Computed values

optB86b-vdW gives a neutral O vacancy (site 2 of 4) in Si3GeO8 (C2) (24-atom cell, from the pure elements) (remark: doubtful: it includes the strain energy of another functional's geometry) a formation energy of 5.24 eV. PBE gives neutral Cu_i in fluorite cadmium(II) fluoride (Fm-3m) (24-atom simulation cell, F-rich chemical potentials) a formation energy of 2.96 eV. PBE+D3(BJ) gives Sb_Mo (next to 6 Se) in trigonal Mo2SSe3 (P3m1) (sublattice concentration 1/8) a substitution energy of 4.93 eV. PBEsol gives neutral V_O (next to 2 Hf and 1 Ti) in monoclinic Hf2ZrTiO8 (Pm) (supercell of 24 atoms) a mean outward shift of the defect site's first shell of neighbours of 0.007 Å and a largest shift of a host atom of 0.149 Å. PBE gives neutral Na_Zn in hexagonal Na2ZnTaO4 (P-6m2) (supercell of 32 atoms) a density of states within about 0.4 eV of the Fermi level of 0.108 states/eV per atom. PBEsol gives rhombohedral germanium monotelluride(11-20) surface (slab thickness = 12.5 Å) a surface energy of 0.34 J/m². PBE+D3(BJ) gives a two-dimensional crystal of monoclinic YInTe2Cl2 (Pc) (2L) (remark: doubtful) an ionization potential of 5.31 eV. PBE predicts that Zn_Al (next to 10 Al and 2 Nb) in monoclinic NbAl5 (C2/c) (sublattice concentration 1/30) has a density of states within about 0.4 eV of the Fermi level of 0.330 states/eV per atom. r2SCAN+rVV10 gives the (100) surface of AuTlSe2 (I-4m2) (3.7 Å film) a density of states within about 0.2 eV of the Fermi level of 1.040 states/eV per atom. PBEsol gives neutral V_W in orthorhombic WO3 (tungstic oxide) (Cmmm) (biaxially strained by +0.75% in the (110) plane, supercell of 32 atoms, tungsten-rich) (remark: doubtful) a formation energy of 17.86 eV. PBEsol gives MgPb2Br6 (P-31m) a formation energy of -1.17 eV per atom. PET-OMAD-S (machine-learned potential) gives trigonal Ti2VCN2(10-10) surface (P-3m1) (slab thickness = 5.2 Å) a surface energy of 3.05 J/m². PBEsol gives the (100) surface of SrCu2Sb2 (P4/nmm) (4.5 Å film) a surface energy of 0.65 J/m². r2SCAN predicts that hexagonal TlBi2(11-20) surface (P6/mmm) (slab thickness = 8.6 Å) has a work function of 3.95 eV. LDA gives tetragonal Sc3InN4(110) surface (P4/mmm) (slab thickness = 6.8 Å) (remark: doubtful: it includes the strain energy of another functional's geometry) a surface energy of 1.45 J/m². PET-OMat-S (machine-learned potential) gives the (010) surface of monoclinic Ga2S3 (Cc) (9.8 Å film) a surface energy of 0.41 J/m².